Compound & Symmetry & System & Method & Remark & Result \\
\hline
Cu₂GeO₃ & Cmc2₁, No. 36 & - & r2SCAN+U & - & magnetization M 0.00 μB/atom \\
Sc₂AlB₆ & P6/mmm, No. 191 & - & r²SCAN & - & magnetization M 0.00 μB/atom \\
Bi₆UO₁₂ & R3̄, No. 148 & - & r²SCAN & - & calculated bandgap energy 1.92 eV \\
Hg₃ZnS₄ & I4̄2m, No. 121 & - & HSE & - & calculated bandgap energy 1.01 eV \\
LaBi2 & Cmce & - & r²SCAN & - & E_f -0.86 eV per atom \\
FeAl₂N₃ & I4̄m2, No. 119 & - & r²SCAN & - & bulk modulus B 198 GPa \\
MgZrSb & Pnma & - & r²SCAN & the magnetic order is undecided & magnetization M 0.24 μB/atom \\
Al₃Si₂(011̄2) surface & R3̄m, No. 166 & - & r²SCAN & - & γ_surf 0.80 J m⁻² \\
Li₃Pt₄Ge & Cmmm, No. 65 & spin-orbit: if heavy & the bands' velocities (r2SCAN, with PBEsol's spin-orbit correction) & - & plasma energy ħω_p calculated with r2SCAN, including any SOC shift 5.02 eV \\
ReBe₃(110) surface & Pm3̄m, No. 221 & - & GGA-PBEsol & - & γ_surf 2.66 J m⁻² \\
W₃Al & Fm3̄m, No. 225 & - & r²SCAN & - & E_f 0.14 eV per atom \\
SrCaO₂ & P4/mmm, No. 123 & - & HSE & - & calculated minimum vertical gap between the valence and conduction bands 4.94 eV \\